Simulation summary

## polar orthorhombic (Pca21) ZrO2 with Al on 6.25% of the cation sites and compensating vacancies on 1.56% of the O sites, (111) film at 0% biaxial strain, one quasi-random Zr30Al2O63 cell, single domain, axis 1 the long one and 3 along the polarization as counted from fluorite
r2SCAN+rVV10 results
remark: not checked against measurements
stiffness coefficient C44: 69 GPa
stiffness coefficient C55: 51 GPa
stiffness coefficient C66: 92 GPa

## polar orthorhombic HfO2 (space group Pca2₁), ε_biax = -1%, (011) film, monodomain, axes: 1 long, 3 along P (P = 0 in fluorite)
GGA-PBEsol results
remark: not checked against measurements
stiffness coefficient C44: 92 GPa
stiffness coefficient C55: 99 GPa
stiffness coefficient C66: 140 GPa

## polar orthorhombic (Pca21) ZrO2 with Sc on 3.12% of the cation sites and Cl on 1.56% of the anion sites, stress-free, one quasi-random Zr31ScO63Cl cell, single domain, axis 1 the long one and 3 along the polarization as counted from fluorite
DFT-LDA results
remark: not checked against measurements
stiffness coefficient C44: 84 GPa
stiffness coefficient C55: 92 GPa
stiffness coefficient C66: 127 GPa

## HfO2 in the polar orthorhombic Pca2_1 structure with Gd replacing 12.5% and Si replacing 6.25% of the cations, charge-balanced by vacancies on 3.12% of the O sites, fully relaxed, one Hf26Gd4Si2O62 special quasirandom structure (SQS), single-domain, x_1 along the long axis and x_3 along P, with P referenced to fluorite
r²SCAN results
remark: not checked against measurements; the polar phase is strongly distorted
stiffness coefficient C44: 58 GPa
stiffness coefficient C55: 43 GPa
stiffness coefficient C66: 75 GPa

## polar orthorhombic Hf0.5Zr0.5O2 with Ge substituting for 6.25% of the cations, coherently strained (001) film, 0% biaxial, disorder represented by one Hf15Zr15Ge2O64 quasirandom cell, single ferroelectric domain, 1-axis long, 3-axis parallel to the fluorite-referenced polarization
GGA-PBEsol results
remark: not checked against measurements
stiffness coefficient C44: 80 GPa
stiffness coefficient C55: 67 GPa
stiffness coefficient C66: 107 GPa

## polar orthorhombic (Pca21) ZrO2 with K on 6.25% of the cation sites and compensating vacancies on 4.69% of the O sites, stress-free, one quasi-random Zr30K2O61 cell, single domain, axis 1 the long one and 3 along the polarization as counted from fluorite
r2SCAN+rVV10 results
remark: not checked against measurements; a more distorted form of the stress-free polar phase is lower
stiffness coefficient C44: 76 GPa
stiffness coefficient C55: 75 GPa
stiffness coefficient C66: 98 GPa

## Sr-doped polar orthorhombic HfO2 (Pca2₁) with Sr on 3.12% of cation sites and charge-compensating vacancies on 1.56% of O sites, coherently strained (001) film, +2% biaxial, disorder represented by one Hf31SrO63 quasirandom cell, single ferroelectric domain, 1-axis long, 3-axis parallel to the fluorite-referenced polarization
DFT-LDA results
remark: not checked against measurements
stiffness coefficient C44: 87 GPa
stiffness coefficient C55: 78 GPa
stiffness coefficient C66: 111 GPa

## Ga-doped polar orthorhombic Hf0.5Zr0.5O2 (Pca2₁) with Ga on 6.25% of cation sites and charge-compensating vacancies on 1.56% of O sites, coherently strained (111) film, -1% biaxial, disorder represented by one Hf15Zr15Ga2O63 quasirandom cell, single ferroelectric domain, 1-axis long, 3-axis parallel to the fluorite-referenced polarization
r²SCAN results
remark: not checked against measurements
stiffness coefficient C44: 75 GPa
stiffness coefficient C55: 53 GPa
stiffness coefficient C66: 97 GPa

## Ca-doped polar orthorhombic HfO2 (Pca2₁) with Ca on 3.12% of cation sites and charge-compensating vacancies on 1.56% of O sites, coherently strained (001) film, -2% biaxial, disorder represented by one Hf31CaO63 quasirandom cell, single ferroelectric domain, 1-axis long, 3-axis parallel to the fluorite-referenced polarization
r2SCAN+rVV10 results
remark: not checked against measurements
stiffness coefficient C44: 98 GPa
stiffness coefficient C55: 101 GPa
stiffness coefficient C66: 144 GPa

## charge-compensated W-doped polar orthorhombic HfO2 (Pca2_1) with W on 6.25% and vacancies on 3.12% of the cation sites, fully relaxed, one Hf29W2O64 special quasirandom structure (SQS), single-domain, x_1 along the long axis and x_3 along P, with P referenced to fluorite
DFT-LDA results
remark: not checked against measurements
stiffness coefficient C44: 90 GPa
stiffness coefficient C55: 96 GPa
stiffness coefficient C66: 134 GPa

## polar orthorhombic (Pca21) ZrO2 with Gd on 6.25% of the cation sites, Ce on 3.12% of the cation sites and compensating vacancies on 1.56% of the O sites, stress-free, one quasi-random Zr29Gd2CeO63 cell, single domain, axis 1 the long one and 3 along the polarization as counted from fluorite
HSE results
remark: not checked against measurements
stiffness coefficient C44: 79 GPa
stiffness coefficient C55: 67 GPa
stiffness coefficient C66: 101 GPa

## polar orthorhombic (Pca21) HfO2 with Sc on 12.5% of the cation sites and compensating vacancies on 3.12% of the O sites, (111) film at +2% biaxial strain, one quasi-random Hf28Sc4O62 cell, single domain, axis 1 the long one and 3 along the polarization as counted from fluorite
r²SCAN results
remark: not checked against measurements
stiffness coefficient C44: 69 GPa
stiffness coefficient C55: 61 GPa
stiffness coefficient C66: 101 GPa

## polar orthorhombic ZrO2 (No. 29) with 3.12% of the anions replaced by N and 1.56% of the O sites vacant to balance charge, epitaxial (111) film, -2% in-plane biaxial strain, Zr32O61N2 supercell, single domain, 1 = long axis, 3 = direction of P with fluorite as reference
r2SCAN+rVV10 results
remark: not checked against measurements
stiffness coefficient C44: 84 GPa
stiffness coefficient C55: 86 GPa
stiffness coefficient C66: 121 GPa

## polar orthorhombic ZrO2 with Si substituting for 6.25% of the cations, coherently strained (001) film, -2% biaxial, disorder represented by one Zr30Si2O64 quasirandom cell, single ferroelectric domain, 1-axis long, 3-axis parallel to the fluorite-referenced polarization
GGA-PBEsol results
remark: not checked against measurements
stiffness coefficient C44: 75 GPa
stiffness coefficient C55: 58 GPa
stiffness coefficient C66: 107 GPa

## Gd-doped polar orthorhombic HfO2 (Pca2₁) with Gd on 6.25% of cation sites and charge-compensating vacancies on 1.56% of O sites, coherently strained (111) film, 0% biaxial, disorder represented by one Hf30Gd2O63 quasirandom cell, single ferroelectric domain, 1-axis long, 3-axis parallel to the fluorite-referenced polarization
r²SCAN results
remark: not checked against measurements
stiffness coefficient C44: 90 GPa
stiffness coefficient C55: 80 GPa
stiffness coefficient C66: 119 GPa

## Hf0.5Zr0.5O2 in the polar orthorhombic Pca2_1 structure with Al replacing 6.25% and Ga replacing 6.25% of the cations, charge-balanced by vacancies on 3.12% of the O sites, fully relaxed, one Hf14Zr14Al2Ga2O62 special quasirandom structure (SQS), single-domain, x_1 along the long axis and x_3 along P, with P referenced to fluorite
GGA-PBEsol results
remark: not checked against measurements; the polar phase is strongly distorted
stiffness coefficient C44: 62 GPa
stiffness coefficient C55: 50 GPa
stiffness coefficient C66: 75 GPa

## polar orthorhombic (Pca21) Hf0.5Zr0.5O2 with Ca on 3.12% of the cation sites and compensating vacancies on 1.56% of the O sites, (001) film at -1% biaxial strain, one quasi-random Zr16Hf15CaO63 cell, single domain, axis 1 the long one and 3 along the polarization as counted from fluorite
r2SCAN+rVV10 results
remark: not checked against measurements
stiffness coefficient C44: 90 GPa
stiffness coefficient C55: 91 GPa
stiffness coefficient C66: 129 GPa

## polar orthorhombic (Pca21) Hf0.5Zr0.5O2 with Mn on 9.38% of the cation sites and compensating vacancies on 4.69% of the O sites, stress-free, one quasi-random Zr15Hf14Mn3O61 cell, single domain, axis 1 the long one and 3 along the polarization as counted from fluorite
HSE results
remark: not checked against measurements
stiffness coefficient C44: 68 GPa
stiffness coefficient C55: 59 GPa
stiffness coefficient C66: 85 GPa

## HfO2 in the polar orthorhombic Pca2_1 structure with La replacing 3.12% and Al replacing 3.12% of the cations, charge-balanced by vacancies on 1.56% of the O sites, fully relaxed, one Hf30LaAlO63 special quasirandom structure (SQS), single-domain, x_1 along the long axis and x_3 along P, with P referenced to fluorite
r²SCAN results
remark: not checked against measurements
stiffness coefficient C44: 93 GPa
stiffness coefficient C55: 87 GPa
stiffness coefficient C66: 122 GPa

## polar orthorhombic Hf0.5Zr0.5O2 (No. 29) with 3.12% of the anions replaced by N and 1.56% of the O sites vacant to balance charge, fully relaxed, one Hf16Zr16O61N2 special quasirandom structure (SQS), single-domain, x_1 along the long axis and x_3 along P, with P referenced to fluorite
HSE results
remark: not checked against measurements
stiffness coefficient C44: 89 GPa
stiffness coefficient C55: 84 GPa
stiffness coefficient C66: 120 GPa

## polar orthorhombic (Pca2_1) HfO2, Si on 6.25% of cation sites, dopants filling adjacent cation planes in turn, planes normal to the polar phase's c axis, fully relaxed (zero stress), Hf30Si2O64 supercell, single ferroelectric domain, Voigt axes 1 ∥ long lattice vector and 3 ∥ P counted from fluorite
GGA-PBEsol results
remark: not checked against measurements
stiffness coefficient C44: 80 GPa
stiffness coefficient C55: 55 GPa
stiffness coefficient C66: 103 GPa

## polar orthorhombic (Pca21) HfO2 with Mg on 3.12% of the cation sites and compensating vacancies on 1.56% of the O sites, (111) film at -2% biaxial strain, one quasi-random Hf31MgO63 cell, single domain, axis 1 the long one and 3 along the polarization as counted from fluorite
GGA-PBEsol results
remark: not checked against measurements
stiffness coefficient C44: 88 GPa
stiffness coefficient C55: 92 GPa
stiffness coefficient C66: 129 GPa

## Hf0.5Zr0.5O2 (polar orthorhombic, No. 29) doped with Nb on 12.5% of cation sites and N on 6.25% of anion sites, fully relaxed, one Hf14Zr14Nb4O60N4 special quasirandom structure (SQS), single-domain, x_1 along the long axis and x_3 along P, with P referenced to fluorite
r²SCAN results
remark: not checked against measurements
stiffness coefficient C44: 89 GPa
stiffness coefficient C55: 86 GPa
stiffness coefficient C66: 124 GPa

## polar orthorhombic HfO2 with Ti substituting for 6.25% of the cations, coherently strained (111) film, +1% biaxial, disorder represented by one Hf30Ti2O64 quasirandom cell, single ferroelectric domain, 1-axis long, 3-axis parallel to the fluorite-referenced polarization
r2SCAN+rVV10 results
remark: not checked against measurements
stiffness coefficient C44: 92 GPa
stiffness coefficient C55: 78 GPa
stiffness coefficient C66: 128 GPa

## Cr-doped polar orthorhombic HfO2 (Pca2₁) with Cr on 12.5% of cation sites and charge-compensating vacancies on 3.12% of O sites, fully relaxed, one Hf28Cr4O62 special quasirandom structure (SQS), single-domain, x_1 along the long axis and x_3 along P, with P referenced to fluorite
GGA-PBEsol results
remark: not checked against measurements
stiffness coefficient C44: 77 GPa
stiffness coefficient C55: 71 GPa
stiffness coefficient C66: 103 GPa

## Al/Ta co-substituted Pca2₁ HfO2 (Al on 12.5% of cation sites, Ta on 12.5% of cation sites), fully relaxed, one Hf24Al4Ta4O64 special quasirandom structure (SQS), single-domain, x_1 along the long axis and x_3 along P, with P referenced to fluorite
DFT-LDA results
remark: not checked against measurements
stiffness coefficient C44: 77 GPa
stiffness coefficient C55: 75 GPa
stiffness coefficient C66: 115 GPa

## Mg-doped polar orthorhombic ZrO2 (Pca2₁) with Mg on 6.25% of cation sites and charge-compensating vacancies on 3.12% of O sites, fully relaxed, one Zr30Mg2O62 special quasirandom structure (SQS), single-domain, x_1 along the long axis and x_3 along P, with P referenced to fluorite
r²SCAN results
remark: not checked against measurements
stiffness coefficient C44: 66 GPa
stiffness coefficient C55: 63 GPa
stiffness coefficient C66: 88 GPa

## polar orthorhombic (Pca21) Hf0.5Zr0.5O2 with Ge on 3.12% of the cation sites, stress-free, one quasi-random Zr16Hf15GeO64 cell, single domain, axis 1 the long one and 3 along the polarization as counted from fluorite
r²SCAN results
remark: not checked against measurements
stiffness coefficient C44: 87 GPa
stiffness coefficient C55: 78 GPa
stiffness coefficient C66: 118 GPa

## ZrO2 in the polar orthorhombic Pca2_1 structure with Gd replacing 6.25% and Ge replacing 3.12% of the cations, charge-balanced by vacancies on 1.56% of the O sites, fully relaxed, one Zr29Gd2GeO63 special quasirandom structure (SQS), single-domain, x_1 along the long axis and x_3 along P, with P referenced to fluorite
DFT-LDA results
remark: not checked against measurements
stiffness coefficient C44: 66 GPa
stiffness coefficient C55: 62 GPa
stiffness coefficient C66: 106 GPa

## polar orthorhombic (Pca21) HfO2 with Lu on 12.5% of the cation sites and Nb on 12.5% of the cation sites, stress-free, one quasi-random Hf24Lu4Nb4O64 cell, single domain, axis 1 the long one and 3 along the polarization as counted from fluorite
DFT-LDA results
remark: not checked against measurements
stiffness coefficient C44: 91 GPa
stiffness coefficient C55: 95 GPa
stiffness coefficient C66: 137 GPa

## polar orthorhombic (Pca21) HfO2 with Y on 6.25% of the cation sites and compensating vacancies on 1.56% of the O sites, (001) film at -2% biaxial strain, one quasi-random Hf30Y2O63 cell, single domain, axis 1 the long one and 3 along the polarization as counted from fluorite
DFT-LDA results
remark: not checked against measurements
stiffness coefficient C44: 92 GPa
stiffness coefficient C55: 97 GPa
stiffness coefficient C66: 141 GPa

## Cd-doped polar orthorhombic Hf0.5Zr0.5O2 (Pca2₁) with Cd on 6.25% of cation sites and charge-compensating vacancies on 3.12% of O sites, fully relaxed, one Hf15Zr15Cd2O62 special quasirandom structure (SQS), single-domain, x_1 along the long axis and x_3 along P, with P referenced to fluorite
GGA-PBEsol results
remark: not checked against measurements
stiffness coefficient C44: 75 GPa
stiffness coefficient C55: 74 GPa
stiffness coefficient C66: 104 GPa